amorphous SiO2 with 4.1 OH per nm², surface O atom (bonded to Si, and to Si of the adsorbate; 0.4 Å below the adsorbate-free surface's top heavy atom) beside the adsorbed product of the step O-H* + Si(OEt)4 → O-Si(OEt)3* + EtOH, coverage 0.69 per nm²; PBEsol ΔSCF on r2SCAN+rVV10 geometries (remark: its lab check passed, but had no case like this; one small patch, and a learned potential made the glass; the surface is metastable, as it has a lower form; the product may have lower forms); core-level O 1s binding energy (from the vacuum level of the adsorbate-free surface, calibrated to one measured line) 537.92 eV; core-level O 1s binding-energy shift (relative to the substrate's own line) -0.24 eV